DFT results

Calculations on kesterite Ag2ZnGeS4 with DFT (r2SCAN) (remark: signs depend on the cell's orientation) yield a d14 (SHG) of 20.5 pm/V and a d31 (SHG) of 0.71 pm/V.

Calculations on SrCa3Hf4O12 [Pm] with DFT (r2SCAN) (remark: signs depend on the cell's orientation) yield a d11 (SHG) of 0.40 pm/V, a d12 (SHG) of -0.17 pm/V, a d13 (SHG) of -0.13 pm/V, a d33 (SHG) of 0.09 pm/V, a d32 (SHG) of 0.08 pm/V and a d31 (SHG) of -0.01 pm/V.

Calculations on Al5P3Se3 [Pmm2, orthorhombic] with DFT (r2SCAN) (remark: signs depend on the cell's orientation) yield a d32 (SHG) of 15.8 pm/V, a d31 (SHG) of -13.6 pm/V and a d33 (SHG) of -3.85 pm/V.

With DFT (r2SCAN), we obtain for ZnIn2Te4 [P-42m, tetragonal] (remark: signs depend on the cell's orientation) a d14 (SHG) of 100 pm/V.